{"compound": "hydroxylated (111)-oriented slab of bixbyite In2O3 with 3.4 bridged OH groups per nm²", "system": "surface In atom (bonded to 4 O, and to Cl of the adsorbate; 1.6 Å below the adsorbate-free surface's top heavy atom) beside reacted HfCl4 (split into Cl3Hf (on In and O) and Cl (on In)), at a coverage of 0.56/nm²", "method": "HSE06 ΔSCF on r2SCAN+rVV10 geometries", "remark": "its lab check passed, but had no case like this; its calibration, in a metal, may not carry over; other products may be lower", "In 3d5/2 binding energy (referenced to the vacuum level of the adsorbate-free surface, calibrated to one measured line) [eV]": 448.80}